Simulation summary

When rhombohedral Na2PbHgCl6 [R3] (+1.5% uniaxial deformation along [1-100]) is calculated with rSCAN, the computed band gap E_g is 2.69 eV. When tetragonal MoMgZn2 [P4/mmm] (lattice fixed to that of MoAgZn2) is calculated with DFT-PBEsol, the computed band gap E_g is 0.00 eV. When Al4GeO8 [C2/m] (-1% uniaxial strain along [100]) is calculated with hybrid DFT (HSE06), the computed band gap E_g is 5.97 eV. When rhombohedral Ba2MgV2O8 [R-3m] is calculated with hybrid DFT (HSE06), the computed band gap E_g is 5.28 eV. We ran HSE12 on monoclinic V10CuAg [C2/m] and found that its computed band gap E_g is 0.00 eV. When tetragonal Cs2MoOBr5 [I4mm] (+3% (001) biaxial strain) is calculated with hybrid DFT (HSE06), the computed band gap E_g is 2.61 eV. When monoclinic BaTaNbO6 [Cm] (+1.5% uniaxial deformation along [001]) is calculated with RS-DDH, the computed band gap E_g is 6.08 eV. When trigonal CsYTe2 [P-3m1] is calculated with WC+SOC, the computed band gap E_g is 1.01 eV. We ran HISS on monoclinic Ag2Ga2SeTe3 [C2] and found that its computed band gap E_g is 1.67 eV. When rhombohedral MgCd3S2Se2 [R3m] ((0001) biaxial strain, ε_∥ = +2%, ε_⊥ = 0) is calculated with DFT (LDA), the computed band gap E_g is 0.00 eV. We ran hybrid DFT (HSE06) on MgHgSeTe [R3m] and found that its computed band gap E_g is 1.01 eV. We ran hybrid DFT (HSE06) on tetragonal PtNiAgAl3 [P4mm] and found that its computed band gap E_g is 0.00 eV. We ran hybrid DFT (HSE06) on tetragonal BaBiO2I [I4mm] and found that its computed band gap E_g is 2.91 eV. When orthorhombic Cs2H2FBr3 [Fmm2] is calculated with ωB97X, the computed band gap E_g is 9.22 eV. When tetragonal SiS2 [I-42d] (+1% uniaxial strain along [100]) is calculated with hybrid DFT (HSE06), the computed band gap E_g is 4.25 eV. We ran hybrid DFT (HSE06) on In4SnS3 [I4/mmm] (on the lattice of In4GeS3) and found that its computed band gap E_g is 0.00 eV. When orthorhombic Mg2CdPt3Zn2 [Immm] is calculated with hybrid DFT (HSE06), the computed band gap E_g is 0.00 eV. When rhombohedral La6MoSe12 [R-3] is calculated with M06-SX, the computed band gap E_g is 0.75 eV. We ran hybrid DFT (HSE06) on monoclinic SrGe5Te6 [C2/m] and found that its computed band gap E_g is 1.11 eV. When orthorhombic Zr3Ga5 [Pmmm] is calculated with DFT-PBEsol, the computed band gap E_g is 0.00 eV. When orthorhombic Sc4YN5 [Immm] is calculated with hybrid DFT (HSE06), the computed band gap E_g is 0.88 eV. When zinc-blende BeSe [F-43m] (at 20 GPa) is calculated with hybrid DFT (HSE06), the computed band gap E_g is 3.05 eV. As measured, BeSe (F-43m) at ambient pressure has a band gap of 4.0 eV. We ran hybrid DFT (HSE06) on monoclinic Ni6Au3Zn2Cu [C2/m] (remark: doubtful: the cell isn't fully relaxed) and found that its computed band gap E_g is 0.00 eV. When monoclinic ScTaO4 [C2/c] is calculated with rev-vdW-DF2, the computed band gap E_g is 3.66 eV.